Calculated properties

HSE06-D3(BJ)//r2SCAN+rVV10 with a CCSD(T) cluster correction gives the etch step (*CH2)(*O)2SiF + HF(g) + NH3(g) → (*CH2)(*O)SiF2 + *OH + NH3(g) (HF breaking the Si-O back bond, with NH3 as the proton's relay; CH2 in place of one of the site's O neighbours) on hydroxylated α-cristobalite SiO2(101) (4.9 OH/nm², single silanols) (periodic slab with a lateral area of 1.63 nm²) (remark: r2SCAN+rVV10 missed its lab check on barriers; a higher saddle may lie on the way; a proton is already shared or passed in the adsorbed state) an activation barrier relative to the adsorbed reactants of 1.40 eV.
HSE06-D3(BJ)//r2SCAN+rVV10 predicts that the etch step (*Ge)2(*GeH)Ge(OH) + H2O(g) + H2O(g) → (*Ge)(*GeH)Ge(OH)2 + *GeH + H2O(g) (H2O breaking the Ge-Ge back bond, with a second H2O as the proton's relay) on (2×1)-reconstructed Ge(100) surface with each dimer atom capped by a single H (periodic slab with a lateral area of 1.28 nm²) (remark: r2SCAN+rVV10 missed its lab check on barriers) has an activation barrier relative to the adsorbed reactants of 2.10 eV, a transition state energy E_TS referenced to the free reactants of 1.17 eV and an energy barrier for the back reaction from the adsorbed product complex of 1.07 eV.
r2SCAN+rVV10 predicts that the reaction N-Zr(C5H5)(NH2)(NMe2)* + NH3 → N-Zr(C5H5)(NH2)2* + HNMe2 (co-reactant's ligand exchange; following N-H* + ZrCp(NMe2)3 → N-Zr(C5H5)(NMe2)2* + HNMe2 and then N-Zr(C5H5)(NMe2)2* + NH3 → N-Zr(C5H5)(NH2)(NMe2)* + HNMe2; the grafted Zr is bonded to one NH of the surface) on β-Si3N4(0001) with NH2 at 6.0 × 10¹⁴ cm⁻² and NH at 6.0 × 10¹⁴ cm⁻² (periodic cell with a 1.50 nm² cross section) (remark: this method missed its lab check on barriers) has an energy barrier relative to the adsorbed reactants of 0.91 eV, a transition state energy E_TS referenced to the non-interacting reactants of 0.50 eV and a back-reaction barrier from the surface-bound products of 0.43 eV.